Calculations on a surface O atom (bonded to H and 2 Hf; donating an H bond to O; 0.3 Å below the adsorbate-free surface's top heavy atom) beside the adsorbed product of the step O-H* + (O)2HfCl2* → (O)3HfCl* + HCl (earlier: HfCl4 binds at O-H and loses Cl as HCl, then the grafted group loses Cl as HCl to another O-H) on hydroxylated monoclinic HfO2(001), with 7.6 bridging OH per nm² (coverage 0.95 per nm²) with PBEsol ΔSCF on r2SCAN+rVV10 geometries (remark: its lab check passed, but had no case like this; the product may have lower forms) yield a core-level O 1s binding energy (from the vacuum level of the adsorbate-free surface, calibrated to one measured line) of 536.23 eV and a core-level O 1s binding-energy shift (relative to the substrate's own line) of 0.83 eV. With r2SCAN ΔSCF on r2SCAN+rVV10 geometries, we obtain for a surface O atom (bonded to Si, and to Hf of the adsorbate; 0.4 Å below the adsorbate-free surface's top heavy atom) beside the adsorbed product of the step O-Hf(NEtMe)3* + O → O-HfO(NEtMe)2* + NEtMe (earlier: Hf(NEtMe)4 binds at O-H and loses NEtMe as HNEtMe) on α-cristobalite SiO2(101) with 4.9 single silanols per nm² (coverage 0.61 per nm²) (remark: its lab check passed, but had no case like this; the product may have lower forms) a core-level O 1s binding energy (from the vacuum level of the adsorbate-free surface, calibrated to one measured line) of 536.61 eV, a core-level O 1s binding-energy shift (relative to the substrate's own line) of -1.36 eV, an initial-state part of the O 1s shift (relative to the substrate's own line) of -0.70 eV and a final-state (screening) part of the O 1s shift (relative to the substrate's own line) of -0.66 eV. With r2SCAN ΔSCF on r2SCAN+rVV10 geometries, we obtain for a surface O atom (bonded to H and 2 Zr; 0.1 Å above the adsorbate-free surface's top heavy atom) beside reacted EtCOOH (split into C3H5O2 (on Zr) and H (on O)) on pristine (-111) facet of m-ZrO2 (at a coverage of 0.75/nm²) (remark: its lab check passed, but had no case like this; other products may be lower) a core-level O 1s binding energy (from the vacuum level of the adsorbate-free surface, calibrated to one measured line) of 536.87 eV, a core-level O 1s binding-energy shift (relative to the substrate's own line) of 1.73 eV, an initial-state part of the O 1s shift (relative to the substrate's own line) of 0.46 eV and a final-state (screening) part of the O 1s shift (relative to the substrate's own line) of 1.27 eV.